Au1 Fe1 Ni2 in I4/mmm by r2SCAN => imaginary dielectric function ε2 (interband only) at 0.5 eV 52, imaginary dielectric function ε2 (interband only) at 0.75 eV 29, imaginary dielectric function ε2 (interband only) at 1 eV 26, imaginary dielectric function ε2 (interband only) at 1.25 eV 29, imaginary dielectric function ε2 (interband only) at 1.5 eV 36, imaginary dielectric function ε2 (interband only) at 2 eV 25
Al11 La1 Ni1 in C2/m by r2SCAN => imaginary dielectric function ε2 (interband only) at 0.5 eV 168, imaginary dielectric function ε2 (interband only) at 0.75 eV 110, imaginary dielectric function ε2 (interband only) at 1 eV 82, imaginary dielectric function ε2 (interband only) at 1.25 eV 60, imaginary dielectric function ε2 (interband only) at 1.5 eV 43, imaginary dielectric function ε2 (interband only) at 2 eV 27